- ferroelectric NaNO2: HSE06@PBE calculated smallest direct gap 4.538 eV; vs experiment: optical gap = 3.14 eV (293 K)
- Mg3ZnSe4 (P-43m): PW91 hole mass (harmonic mean over directions) 0.430 m_e
- cesium cadmium fluoride Cs2CdF4 (I4/mmm): PBE calculated smallest direct gap 4.670 eV
- PtNiGeSi (P21/m): SevenNet-l3i5 (machine-learned potential) lowest optical phonon at the zone centre (negative if imaginary) 66.37 cm⁻¹
- cadmium vanadium oxide Cd2V2O7 (C2/m), (110) slab, 16.6 Å film: PBE surface energy 0.35 J/m2
- In3Ga3As4PSb (Pm): PET-OMat-S (machine-learned potential) shear modulus (Hill average) 28.85 GPa, Young's modulus (Hill average) 73.04 GPa, highest zone-centre vibration of the computed cell 304.1 cm⁻¹, energy of mixing from In3Ga3As5Sb and In3Ga3P5Sb in the Pm structure 3.382 meV/atom, Poisson's ratio (Hill average) 0.266, Vickers hardness (empirical estimate) 4.356 GPa
- PbSnZnSe3 (P3m1), neutral Se vacancy (next to 3 Pb and 3 Sn), 24-atom cell, from the pure elements: rev-vdW-DF2 defect formation energy 1.78 eV
- niobium phosphide NbP2 (C2/m): PBEsol shortest distance between two atoms 2.205 Å
- gallium aluminum antimonide GaAlSb2 (R3m), (11-20) slab, 6.5 Å film: HSEsol electron affinity 4.84 eV
- tantalum titanium oxide TaTiO4 (Cmmm): PBE lattice constant a 6.674 Å, lattice constant b 6.811 Å, lattice constant c 3.021 Å, density 7.083 g/cm³, mean distance to the nearest neighbour 2.017 Å, shortest distance between two atoms 2.010 Å
- Mg2CdZnO4 (Pm): PBEsol elastic Debye temperature 392.6 K
- niobium boride Nb3B4 (Immm), chromium at the niobium position (12-fold site), under -2% of biaxial strain in the (001) plane, 6.67% Cr: PBE density of states within about 0.4 eV of the Fermi level 0.330 states/eV per atom, spin polarisation near the Fermi level 8.40 %, net spin moment of the cell 1.602 μB, largest spin moment on one atom 1.315 μB
- Cd2SnGeO6 (R3), neutral vacancy on the germanium sublattice, 40-atom cell: PBE (remark: doubtful: the moment doesn't fit the electron count, so bands are partly filled on this k-mesh) net spin moment of the cell 3.871 μB, largest spin moment on one atom 0.320 μB
- rock-salt SnSb (Fm-3m), Bi substituting for Sn, 1 in 16: PET-OMAD-S (machine-learned potential) substitution energy 0.16 eV
- scandium indium nitride Sc4InN5 (Immm): r2SCAN hole mass (harmonic mean over directions) 0.482 m_e
- W3S5Se (Cm), molybdenum at the tungsten position (next to 5 S and 1 Se), 1 in 9: optB88-vdW substitution energy -0.19 eV
- Al5InGa2Te3Se5 (Pm): PBE+D3(BJ) energy of formation -0.47 eV/atom
- Ge5Si (Imm2), neutral silicon self-interstitial, under -0.75% of biaxial strain in the (001) plane, 54-atom cell, Ge-rich: PET-MAD-S 1.6 (machine-learned potential) defect formation energy 4.04 eV
- yttrium scandium nitride YScN2 (P4/mmm), (110) slab, 11.8 Å film: PBE ionization energy 3.21 eV
- sodium chloride NaCl, (110)-oriented film, about 8 Å thick: HSE06@PBE ionization energy 7.39 eV
- layered LiCoO2 (R-3m), (11-20) surface, 8.5 Å film: PBE mean distance to the nearest neighbour 1.914 Å, distance between the film's outermost nuclei 6.979 Å, shortest distance between two atoms 1.866 Å
- Co-Au compound Co3Au (Pm-3m): MACE-MPA-0 (machine-learned potential) lowest optical phonon at the zone centre (negative if imaginary) 64.53 cm⁻¹
- Co-Ni compound CoNi2, (0001)-oriented film, about 12 Å thick ({111} on the underlying cubic axes), with Ru for the outermost Ni: LDA density of states within about 0.2 eV of the Fermi level 1.447 states/eV per atom, spin polarisation near the Fermi level -25.94 %, largest spin moment on one atom 1.101 μB
- Co-Au-In compound CoAuIn2 (Cmmm): r2SCAN (remark: doubtful) net moment 0.38 μB/atom
- lanthanum yttrium niobium oxide LaYNb2O8 (C2), hafnium at the niobium position (site 2 of 2), 1 in 4: PBEsol calculated widest gap near the Fermi level 3.492 eV, calculated gap between filled and empty levels 0.000 eV
- Mg3Zn2O5 (C2/m): PBEsol shortest distance between two atoms 2.100 Å
- Hg3S2Te(11-20) surface (P3m1), 4.4 Å film: PBE electron affinity 4.18 eV
- hafnium zirconium titanium selenide HfZr2TiSe8 (P2/m): r2SCAN+D3(BJ) calculated band gap 0.30 eV
- TaWMo3 (Cm), (010) surface, 4.5 Å film: PBEsol surface energy 3.14 J/m2
- zinc-blende BeS: PBE+U calculated band gap 3.15 eV; vs experiment: band gap = 5.5 eV
- WMoSe4 (P-6m2): GFN1-xTB (tight binding) elastic constant C44 10.25 GPa, Poisson's ratio (Hill average) 0.249
- W4Te3Se5, free-standing 2D crystal: PBEsol mean distance to the nearest neighbour 2.571 Å, height between the outermost atoms 3.781 Å, lattice constant a 6.706 Å, lattice constant b 11.59 Å, mean distance from Te to its 3 nearest neighbours 2.710 Å, mean distance from Se to its 3 nearest neighbours 2.529 Å